DFT results

formula & case & functional & remark & result \\
\hline
amorphous HfO$_2$ film surface with an areal OH density of 6.7/nm² & reaction [C2H5O]* + HfCl4 → Cl* + [C2H5O]HfCl3 at a full inhibitor layer of ethanol (bound by EtOH + OH* → C2H5O* + H2O; 5.9 per nm²), 1.19 nm² cell, gas at 10 Pa & transition-state theory on ωB97M-V//r²SCAN+rVV10 & not checked against measurements; in the adsorbed product the ligand only bridges to the surface; one patch of a glass that a learned potential made; with estimated vibrations & activation energy from the local Arrhenius slope for gaseous product desorption at 250 °C 1.19 eV; common logarithm of k$_{des}$ in s⁻¹ for the volatile product at 250 °C 8.5 \\
amorphous SiO$_2$ film surface with an areal OH density of 4.1/nm² & reaction C2H3O2* + H2O → AcOH + OH* at a full inhibitor layer of acetic acid (bound by AcOH + OH* → C2H3O2* + H2O; 3.4 per nm²), 1.45 nm² cell, gas at 10 Pa & transition-state theory on ωB97M-V//r²SCAN+rVV10 & r2SCAN+rVV10 missed its lab check on layers' densities and losses; one patch of a glass that a learned potential made; the slab has a lower form & activation energy from the local Arrhenius slope for gaseous product desorption at 250 °C 0.51 eV; common logarithm of k$_{des}$ in s⁻¹ for the volatile product at 250 °C 11.4 \\
amorphous Ta$_2$O$_5$ film surface with an areal OH density of 4.7/nm² & reaction O-H* + MoOF4 → O-MoOF3* + HF, 1.27 nm² cell, gas at 10 Pa & transition-state theory on rev-vdW-DF2//r²SCAN+rVV10 & not checked against measurements; one patch of a glass that a learned potential made; the slab has a lower form; with estimated vibrations & activation energy from the local Arrhenius slope for gaseous product desorption at 250 °C 0.61 eV; common logarithm of k$_{des}$ in s⁻¹ for the volatile product at 250 °C 11.5 \\
amorphous TiO$_2$ film surface with an areal OH density of 4.1/nm² & reaction [C4H10O3P]H* + Hf(NMe2)4 → [C4H10O3P]Hf(NMe2)3* + HNMe2 (Hf(NMe2)4 = tetrakis(dimethylamido)hafnium) at a full inhibitor layer of butylphosphonic acid (bound by BuPO3H2 + OH* → PC4H10O3* + H2O; 3.4 per nm²), less one molecule per cell,, 1.46 nm² cell, gas at 10 Pa & transition-state theory on rev-vdW-DF2//r²SCAN+rVV10 & not checked against measurements; an upper limit; one patch of a glass that a learned potential made; the reference layer relaxed to a lower form; with estimated vibrations & activation energy from the local Arrhenius slope for gaseous product desorption at 250 °C 0.54 eV; common logarithm of k$_{des}$ in s⁻¹ for the volatile product at 250 °C 12.4; log10 of the reactive sticking coefficient at 250 °C 0.0 \\
bare W(110) & reaction [C2H5O]* + MoOCl4 → Cl* + [C2H5O]MoOCl3 at a full inhibitor layer of ethanol (bound by EtOH → C2H5O* + ½ H2; 6.7 per nm²), 1.48 nm² cell, gas at 10 Pa & transition-state theory on optB88-vdW//r²SCAN+rVV10 & not checked against measurements; each molecule is taken to wait as the bound ion; other bonds change too; with estimated vibrations & activation energy from the local Arrhenius slope for gaseous product desorption at 400 °C 1.38 eV; common logarithm of k$_{des}$ in s⁻¹ for the volatile product at 400 °C 9.0 \\
(0001) face of 4H-SiC with a single OH on every outermost silicon & reaction O-H* + MoF6 → O-MoF5* + HF, 0.98 nm² cell, gas at 10 Pa & transition-state theory on r²SCAN+rVV10 & not checked against measurements; on the hexagonally stacked one of this polytype's two terraces & activation energy from the local Arrhenius slope for gaseous product desorption at 250 °C 0.41 eV; log10 of the product desorption prefactor in s⁻¹ (250 °C) 15.7; common logarithm of k$_{des}$ in s⁻¹ for the volatile product at 250 °C 11.8 \\
β-phase Si$_3$N$_4$(0001) covered by 6.0 OH and 6.0 NH per nm² & reaction OH* + Hacac → acac* + H2O (Hacac = acetylacetone (enol)), 1.50 nm² cell, gas at 10 Pa & transition-state theory on ωB97M-V//r²SCAN+rVV10 & not checked against measurements; the slab has a lower form & activation energy from the local Arrhenius slope for gaseous product desorption at 250 °C 0.33 eV; common logarithm of k$_{des}$ in s⁻¹ for the volatile product at 250 °C 12.6 \\
amorphous Al$_2$O$_3$ film surface with an areal OH density of 7.2/nm² & reaction O-H* + Hf(MeCp)2Me(OMe) → O-Hf(MeCp)2(OMe)* + CH4 (Hf(MeCp)2Me(OMe) = methoxo(methyl)bis(methylcyclopentadienyl)hafnium), 2.22 nm² cell, gas at 10 Pa & transition-state theory on ωB97M-V//r²SCAN+rVV10 & not checked against measurements; one patch of a glass that a learned potential made; the slab has a lower form & activation energy from the local Arrhenius slope for gaseous product desorption at 250 °C 0.19 eV; common logarithm of k$_{des}$ in s⁻¹ for the volatile product at 250 °C 11.8 \\
amorphous WO$_3$ slab with a surface OH density of 4.1 per nm², modeling the native oxide on tungsten & reaction O-H* + HfI4 → O-HfI3* + HI, 1.46 nm² cell, gas at 10 Pa & transition-state theory on HSE06-D3(BJ)//r²SCAN+rVV10 & not checked against measurements; one patch of a glass that a learned potential made & activation energy from the local Arrhenius slope for gaseous product desorption at 250 °C 0.42 eV; common logarithm of k$_{des}$ in s⁻¹ for the volatile product at 250 °C 10.5 \\
hydroxylated monoclinic ZrO$_2$ ($\bar{1}$11) surface with a bridging OH density of 4.5 nm⁻² & reaction O-H* + RuCpEt(CO)2 → O-RuEt(CO)2* + CpH (RuCpEt(CO)2 = dicarbonyl(cyclopentadienyl)(ethyl)ruthenium), 1.33 nm² cell, gas at 10 Pa & transition-state theory on r²SCAN+rVV10 & not checked against measurements & activation energy from the local Arrhenius slope for gaseous product desorption at 250 °C 0.87 eV; log10 of the product desorption prefactor in s⁻¹ (250 °C) 17.5; common logarithm of k$_{des}$ in s⁻¹ for the volatile product at 250 °C 9.1 \\
Cu$_2$O(100) model of the Cu native oxide, with 5.6 bridging OH sites per nm² & reaction O-H* + MoOF4 → O-MoOF3* + HF, 1.43 nm² cell, gas at 10 Pa & transition-state theory on rev-vdW-DF2//r²SCAN+rVV10 & not checked against measurements & activation energy from the local Arrhenius slope for gaseous product desorption at 250 °C 0.28 eV; common logarithm of k$_{des}$ in s⁻¹ for the volatile product at 250 °C 12.8 \\
H-passivated Si(100)-2×1 with each dimer atom bonded to one H & reaction Si-H* + RuCpEt(CO)2 → Si-RuEt(CO)2* + CpH (RuCpEt(CO)2 = dicarbonyl(cyclopentadienyl)(ethyl)ruthenium), 1.18 nm² cell, gas at 10 Pa & transition-state theory on rev-vdW-DF2//r²SCAN+rVV10 & not checked against measurements & activation energy from the local Arrhenius slope for gaseous product desorption at 250 °C 0.51 eV; common logarithm of k$_{des}$ in s⁻¹ for the volatile product at 250 °C 12.8 \\